With r²SCAN, we obtain for BaMg$_5$Si$_3$ (Cmcm, No. 63) a states at the Fermi level of 0.025 per eV per atom.
With r²SCAN+rVV10, we obtain for LaGaSe2 (Cm) a hole mass (along b) of 0.34 m_e, a hole mass (at 5° from c) of 0.39 m_e and a hole mass (at 5° from the normal to the bc plane) of 0.53 m_e.
Calculations on YCu$_2$Ga$_5$ (Immm, No. 71) with r²SCAN yield an electrons per atom (filled shells, Y 4d) of 2.1, a band centre from the Fermi level (filled shells, Y 4d) of -2.79 eV, an electrons per atom (filled shells, Cu 3d) of 9.7, a band centre from the Fermi level (filled shells, Cu 3d) of -4.17 eV, an electrons per atom (filled shells, Ga 4s) of 1.1 and a band centre from the Fermi level (filled shells, Ga 4s) of -6.89 eV.
With r²SCAN, we obtain for TlCuHfS$_3$ (Cmcm, No. 63) an electrons per atom (filled shells, Tl 6s) of 1.9, a band centre from the valence band top (filled shells, Tl 6s) of -4.84 eV, an electrons per atom (filled shells, Tl 6p) of 0.9, an electrons per atom (filled shells, Cu 3d) of 9.6, a band centre from the valence band top (filled shells, Cu 3d) of -2.41 eV and an electrons per atom (filled shells, Hf 5d) of 2.7.
With r²SCAN, we obtain for Hf4SiN3 (P63/mmc) a mean Bader basin volume (Hf) of 12.1 Å³, a mean Bader basin volume (Si) of 21.1 Å³ and a mean Bader basin volume (N) of 12.0 Å³.
Calculations on ordered Mg$_{0.8}$Zn$_{0.2}$Ga (P4/mmm, No. 123) with r²SCAN yield a plasma frequency of 9.24 eV, a rms Fermi velocity of 13.5 ×10⁵ m/s, a resistivity times mean free path of 8.14 ×10⁻¹⁶ Ω m², a lowest plasma frequency of 7.97 eV, a highest plasma frequency of 9.81 eV and a resistivity times mean free path along best axis of 7.37 ×10⁻¹⁶ Ω m².
Calculations on LaY$_3$Co$_8$P$_8$ (P4/mmm, No. 123) with r²SCAN yield a shear modulus of 95.9 GPa, a Young's modulus of 235 GPa, a Poisson ratio of 0.23, a density of 6.54 g/cm³, a hydrostatic bulk modulus of 141 GPa and a universal anisotropy index of 0.38.
With r²SCAN+rVV10, we obtain for Pb3Pa2Se8 (C2/m) a distance to the next valence band of 0.07 eV.
Calculations on Cs$_4$Pr$_3$BiS$_8$ (R$\bar{3}$m, No. 166) with r²SCAN+rVV10 yield an electron density of states mass of 0.95 m_e, an effective density of conduction states at 300 K of 2.3e+19 per cm³, a distance to the next conduction band of 0.00 eV, a hole mass of 1.4 m_e, a hole density of states mass of 4.9 m_e and an effective density of valence states at 300 K of 2.7e+20 per cm³.
Calculations on Na$_2$Pb$_3$HfSe$_6$ (C2/m, No. 12) with r²SCAN+rVV10 yield a computed band gap of 1.45 eV.
Calculations on HfZrTiNiPd$_3$As$_4$ (Pm, No. 6) with r²SCAN yield a field gradient Vzz (Ni) of 1.13 ×10²¹ V/m², a field gradient's asymmetry (Ni) of 0.19, a quadrupole coupling size (Ni) of 4.44 MHz and a highest NQR line (Ni) of 2.23 MHz.
With r²SCAN, we obtain for NaBa$_2$Cu$_3$S$_5$ (C2/m, No. 12) an elastic constant (C46) of 2.1 GPa.